First-principles data

A neutral N vacancy (next to 1 Al and 3 Sc) in ScAlN2 (R3m) (28-atom cell, from the pure elements) was studied in LDA, where its E<sub>form</sub> equals 4.70 eV. A neutral As vacancy (site 2 of 2) in Al5As4Sb (I-4m2) (30-atom cell, from the pure elements) was studied in MACE-MPA-0 (machine-learned potential), where its E<sub>form</sub> equals 3.54 eV. A neutral O vacancy defect (next to 1 Ir and 2 Mo) in IrMoO<sub>5</sub> (Amm2, orthorhombic) (28-atom cell, chemical potentials of the pure elements) was studied in PBE (remark: doubtful: it includes the strain energy of another functional's geometry), where its E<sub>form</sub> equals 3.18 eV. A neutral Rh vacancy defect in antifluorite Rh<sub>2</sub>P (24-atom supercell, Rh-rich conditions) was studied in rSCAN (remark: doubtful: it includes the strain energy of another functional's geometry), where its E<sub>form</sub> equals 1.56 eV. A neutral Te vacancy in NiTeSe (P3m1) (27-atom cell, from the pure elements) was studied in r²SCAN+D3(BJ), where its E<sub>form</sub> equals 1.33 eV. A neutral Ga vacancy defect in Al<sub>4</sub>GaN<sub>5</sub> (R3m, rhombohedral) (40-atom cell, chemical potentials of the pure elements) was studied in MACE-MPA-0 (machine-learned potential), where its E<sub>form</sub> equals 6.89 eV. A neutral Mo vacancy defect in TaW<sub>2</sub>Mo<sub>2</sub>N<sub>5</sub> (P-6m2, hexagonal) (40-atom cell, chemical potentials of the pure elements) was studied in PBEsol (remark: doubtful: it includes the strain energy of another functional's geometry), where its E<sub>form</sub> equals 0.05 eV. A neutral As vacancy defect (next to 1 Ga and 3 In) in CuPt-ordered InGaAs<sub>2</sub> (28-atom cell, chemical potentials of the pure elements) was studied in PBE, where its E<sub>form</sub> equals 1.99 eV.